Simulation summary

Q: What does DFT-r2SCAN give for tetragonal Rb₁₃Ba₂Au₅Br₁₀ [I4, No. 79] (far pair)?
A: The shortest distance between the two Ba atoms is 6.904 Å.